PBE gives SnGeO4 (Cmmm) (+1.5% uniaxial strain along [100]) a lowest zone-center optical phonon frequency (negative if imaginary) of 126.0 1/cm.

PBEsol gives wurtzite GaSb (P63mc) (+1.12% shear strain between [1-100] and [11-20]) a lowest zone-center optical phonon frequency (negative if imaginary) of 35.62 1/cm.